Simulation summary

Within AM05, ZrHfSr$_2$O$_6$ in No. 127 (remark: doubtful: it includes the strain energy of another functional's geometry) is found to have an energy relative to the I4/m ordering of 0.111 meV per atom.

Within RPBE, AlScLa$_2$O$_6$ in No. 127 (remark: doubtful: it includes the strain energy of another functional's geometry) is found to have an energy relative to the I4/m ordering of 12.01 meV per atom.

Sr2HfTiO6 in P4/mcc was studied in RPBE (remark: doubtful: it includes the strain energy of another functional's geometry), where its energy relative to the I4/m ordering equals 7.808 meV per atom.

Within SCAN, SnZrBa$_2$O$_6$ in No. 123 (P4/mmm order with 67% unlike pairs) (remark: doubtful: it includes the strain energy of another functional's geometry) is found to have an energy relative to the I4/m ordering of 7.620 meV per atom.

NbRuPb$_2$O$_6$ in No. 124 was studied in GGA-PBEsol (remark: doubtful: it includes the strain energy of another functional's geometry), where its energy relative to the I4/m ordering equals 15.76 meV per atom.

Within r²SCAN, Sr$_2$GaTaO$_6$ (strontium gallium tantalate) in No. 124 (remark: doubtful: it includes the strain energy of another functional's geometry) is found to have an energy relative to the I4/m ordering of 32.33 meV per atom.

Within PBE0, SnTiSr$_2$O$_6$ in No. 127 (remark: doubtful: it includes the strain energy of another functional's geometry) is found to have an energy relative to the I4/m ordering of -0.628 meV per atom.

Within PBE+U, IrTiSr$_2$O$_6$ in No. 124 (remark: doubtful: it includes the strain energy of another functional's geometry) is found to have an energy relative to the I4/m ordering of 17.48 meV per atom.

Sr2ZrSnO6 in P4/mbm was studied in LAK (remark: doubtful: it includes the strain energy of another functional's geometry), where its energy relative to the I4/m ordering equals 9.782 meV per atom.

Within LDA+U, Pb$_2$ZrTiO$_6$ (PZT 50/50) in No. 127 (remark: doubtful: it includes the strain energy of another functional's geometry) is found to have an energy relative to the I4/m ordering of 6.271 meV per atom.

Within RPBE, RuNbSr$_2$O$_6$ in No. 127 (remark: doubtful: it includes the strain energy of another functional's geometry) is found to have an energy relative to the I4/m ordering of 25.13 meV per atom.

Within GGA-PBE, SnRuSr$_2$O$_6$ in No. 127 (remark: doubtful: it includes the strain energy of another functional's geometry) is found to have an energy relative to the I4/m ordering of -26.65 meV per atom.

Sr2MgWO6 in P4/mcc was studied in r²SCAN, where its energy relative to the I4/m ordering equals 107.4 meV per atom.

Sr2ZrTiO6 in P4/mbm was studied in GGA-PBEsol, where its energy relative to the I4/m ordering equals 1.929 meV per atom.